formula	symmetry	case	method	remark	result	experimental value
Ba2LaTaO6	R-3, rhombohedral	point defect Pt_Ta, site fraction 1/4	r²SCAN	-	net spin magnetic moment per cell 1 μB; maximum local spin moment 0.395 μB	-
HfAuN	Pmmn, orthorhombic	-	HSE06	-	calculated band gap 0.0 eV	-
HfI4	P2/c	-	optB88-vdW	-	calculated largest energy gap near the Fermi level 2.139 eV; calculated E_LUMO − E_HOMO 2.139 eV	-
Sr2Cu3ZnSn4	P-4m2, tetragonal	point defect V_Sn[0] (site 1 of 3), 30-atom simulation cell, with respect to the elemental phases	PBEsol	-	energy of formation 1.5 eV	-
RhZnSb (110) surface	F-43m, cubic	8.6-Å-thick slab	r²SCAN	-	surface energy 1.0 J/m^2	-
CoGe2 (100) surface	C2/m, monoclinic	3.6-Å-thick slab	r²SCAN	-	work function 4.2 eV	-
SiTe	Cmc21, orthorhombic	sheet, 3L	r2SCAN+D3(BJ)	-	cleavage energy 0.3 J/m^2	-
Sc3In7	P-1	Zr substituting for Sc (next to 10 In and 2 Sc), 1 in 9	PBEsol	-	substitutional energy 0.2 eV	-
Mg3BN3	P4/mmm, tetragonal	-	BLYP	doubtful	orientationally averaged effective hole mass (harmonic average) 1.097 m₀	-
NbNi2 (001) surface	I4/mmm, tetragonal	15.6-Å-thick slab	MS1	-	surface energy 2.6 J/m^2	-
wurtzite ZnS	P63mc, hexagonal	point defect Ni_Zn, site fraction 1/18	r²SCAN	-	calculated largest energy gap near the Fermi level 1.385 eV; calculated E_LUMO − E_HOMO 0.000 eV	undoped ZnS (2H, P63mc): band gap = 3.91 eV (2 K, gap at Gamma)
BeZn3Te4	P-4m2, tetragonal	point defect Br_Te (next to 2 Be and 2 Zn), site fraction 1/16	PBEsol	-	substitutional energy 1.1 eV	-
Ni6Pd2Sn3Sb	Pmm2, orthorhombic	-	HSE06	-	cell volume per atom 16 Å^3/atom	-
HfPt2O6 (10-11) surface	P-31m, trigonal	12.5-Å-thick slab	r2SCAN+D3(BJ)	-	surface energy 1.9 J/m^2	-
Ti6C3O2	C2/m, monoclinic	-	MACE-MPA-0 (machine-learned potential)	-	formation energy per atom -1.6 eV/atom	-
KTlO2	R-3m, rhombohedral	point defect Cd_Tl, site fraction 1/13	r²SCAN	-	a 3.445 Å; lattice constant c 18.29 Å; average bond length at the dopant site (6 nearest neighbors) 2.320 Å; relative change in volume per atom -0.256 %	-